DFT results

Within band alignment in G0W0 (on r2SCAN's bands), the (100) surface of BaSiO3 (P21/c) (remark: about 1.5 eV less on a face of like energy) is found to have a G0W0 ionization potential of the most stable surface of 8.31 eV and a one-shot GW electron affinity at the most stable facet of 0.58 eV.
Within r2SCAN+rVV10, GdO(NO2) (Cmme) is found to have a net spin moment of 0.0 μB/atom.
Within HSE06 with spin-orbit coupling where it matters, over all directions, GaAlO3 (Pna21) is found to have a m_e* of 0.34 m₀.
Within the study of a defect (r2SCAN+rVV10, against HSE06's band edges), P_Se in ordered Sb2Se1.5S1.5 (Pmc21) is found to have an E_f(defect) at E_F = (E_V + E_C)/2 for the most favorable chemical potentials of 0.64 eV.